* single tungsten adatom on Cu(111) whose surface layer is a quarter Pb: r2SCAN+rVV10 (remark: the adatom is metastable, as it's lower once it enters or rearranges the surface; functionals disagree on its spin; the added element's arrangement is assumed) energy change on exchange with a surface atom -1.242 eV